Computed values

formula; space group; method; net moment [μB/atom]
Ti3Mn3InP; #38; DFT (PBEsol); 0.12
CrAu7; Fm-3m; optB88-vdW; 0.55